First-principles data

Calculations on tetragonal TaNbSe (P4/nmm) with vdW-DF-cx yield a ΔE_f of -0.55 eV/atom.
With r2SCAN, we obtain for orthorhombic ScFe2Si2 (Pbcm) a ΔE_f of -0.57 eV/atom.
Calculations on Pd2Sn (Pnma) (no spin) with r2SCAN yield a ΔE_f of -0.51 eV/atom.
With r2SCAN, we obtain for trigonal Ti8O (P-3m1) a ΔE_f of -0.68 eV/atom.
Calculations on TlCa12Bi7Ge12O48 (R-3) with r2SCANh yield a ΔE_f of -2.18 eV/atom.
With r2SCAN, we obtain for TaFeSi (Pnma) a ΔE_f of -0.53 eV/atom.
With HSEsol, we obtain for monoclinic Ag8In8Te7Se8Br (C2) a ΔE_f of -0.42 eV/atom.
With r2SCANh, we obtain for rhombohedral ordered ZnIn0.125Ga1.875O4 (R-3m) a ΔE_f of -2.02 eV/atom.